optB88-vdW//r2SCAN+rVV10 predicts that the reaction HfCp2Cl2 → Hf(C5H5)2Cl* + Cl* (HfCp2Cl2 = dichlorobis(cyclopentadienyl)hafnium) on clean (001) surface of C54-type TiSi2 (slab cell with a surface area of 1.57 nm²) (remark: r2SCAN+rVV10 missed its lab check on barriers; the adsorbed molecule has a nearly broken bond; the slab has a lower form) has an activation energy from the adsorbed state of 0.49 eV.